{"formula": "Be2MnN2", "sg": "C2/c", "xc": "DFT (PBE)", "highest magnetic moment on any atom [μB]": 3.39, "magnetization [T]": 0.00, "energy advantage of parallel spin alignment over the best alternative arrangement [meV per magnetic atom]": -355}
{"formula": "Ba2LaTaAs5", "sg": "P21/m", "xc": "DFT (r2SCAN)", "net spin moment [μB per atom]": 0.00}